1. Ta substituting for Ir at the Σ3 (112)[1-10] symmetric tilt grain boundary in IrAl with the CsCl structure, Ir substitutional site, 1.4 Å off the boundary plane, 1 solute/0.88 nm²: r2SCAN (remark: not checked against measurements) segregation energy from a substitutional site in bulk IrAl (negative if bound) -0.56 eV